Calculated properties

Calculations on I4 La1 Na1 (P2/m) with r2SCAN+rVV10 yield a field gradient Vzz (Na) of 0.29 ×10²¹ V/m², a field gradient's asymmetry (Na) of 0.35, a quadrupole coupling size (Na) of 0.722 MHz, a highest NQR line (Na) of 0.368 MHz, a field gradient Vzz (La) of -6.98 ×10²¹ V/m² and a field gradient's asymmetry (La) of 0.37.

With r2SCAN+rVV10, we obtain for CsGa2Bi2 (I4/mmm) a nearest neighbours (Ga–Bi) of 2.87 Å and a nearest neighbours (Cs–Bi) of 4.00 Å.

With r2SCAN+U, we obtain for Br6 Cs2 Na1 Pu1 (Fm-3m) a calculated band gap of 2.01 eV.

Calculations on Rb2NiF4 (I4/mmm) with r2SCAN+U yield a field gradient Vzz (Rb) of 0.063 ×10²¹ V/m², a field gradient's asymmetry (Rb) of 0.00, a quadrupole coupling size (Rb) of 0.204 MHz, a highest NQR line (Rb) of 0.102 MHz, a field gradient Vzz (Ni) of -3.39 ×10²¹ V/m² and a field gradient's asymmetry (Ni) of 0.00.

Calculations on Li1 S2 Tl1 Zn1 (I-4m2) with DFT-HSE06 yield a calculated band gap of 2.57 eV.

Calculations on N1 P1 Se2 Y4 (P2/m) with DFT-r2SCAN yield a nearest neighbours (Y–N) of 2.52 Å, a nearest neighbours (Y–P) of 2.71 Å and a nearest neighbours (Y–Se) of 2.86 Å.

Calculations on TaNi9Al2 (P4/mmm) with DFT-r2SCAN yield a magnetisation of 0.067 T and a spin polarisation at Fermi level of -76 %.

With r2SCAN+rVV10, we obtain for Ca2 Ce1 N2 (R-3m) a nearest neighbours (Ca–N) of 2.48 Å and a nearest neighbours (Ce–N) of 2.50 Å.